First-principles data

| Formula | System | Method | Remark | Result |
|---|---|---|---|---|
| SiO2(101) surface (α-cristobalite) bearing 4.9 OH/nm² as single silanols | reaction O-Sn(NMe2)3* + OH → O-Sn(NMe2)2(NMeCH2)* + H2O (hydrogen abstraction by a radical; following O-H* + Sn(NMe2)4 → O-Sn(NMe2)3* + HNMe2; the grafted Sn is bonded to one O of the surface), cell cross-section 1.63 nm² parallel to the surface | r2SCAN+rVV10 | the surface has already gained unpaired spins | ΔZPE‡ (transition state minus adsorbed state) -0.12 eV; ΔE_ZPE of adsorption, prior to reaction 0.11 eV |
| Si(100)-(2×1), with one Cl on each dimer atom | etch step (*Si)2(*SiCl)Si• + IF5(g) → (*Si)2(*SiCl)SiF + IF4(g) (the dangling bond taking F from IF5), 1.18 nm² cell | r2SCAN+rVV10 | - | zero-point energy correction to the activation barrier, relative to the adsorbed state -0.05 eV; zero-point vibrational energy correction to the TS energy, with separated reactants as the zero of energy -0.04 eV; zero-point vibrational energy correction to the adsorption energy before reaction 0.01 eV; difference in zero-point vibrational energy between the separated products and the separated reactants -0.03 eV |
| otherwise H-terminated Si(001)-(2×1) with rebonded SB steps | reaction SiH3CH3(g) → SiH2CH3* + H* (dissociative adsorption) at two neighbouring rebonded atoms at a step's foot (bare Ge and bare Ge), cell cross-section 4.73 nm² parallel to the surface | r2SCAN+rVV10 | - | ΔZPE‡ (transition state minus adsorbed state) -0.04 eV; ZPE correction to the apparent activation barrier, measured from the separated reactants -0.03 eV; ΔE_ZPE of adsorption, prior to reaction 0.01 eV; ΔZPE of reaction (separated reactants → product) 0.03 eV |
| GaAs(100)-(2×2), ending in As dimers with one H each | etch step *AsH + HF(g) → F (on 2 Ga) + *AsH-H (HF splitting its H-F bond), 1.28 nm² cell | r2SCAN+rVV10 | - | zero-point energy correction to the activation barrier, relative to the adsorbed state -0.10 eV; zero-point vibrational energy correction to the TS energy, with separated reactants as the zero of energy -0.05 eV; zero-point vibrational energy correction to the adsorption energy before reaction 0.04 eV; ΔZPE of reaction (separated reactants → product) -0.02 eV |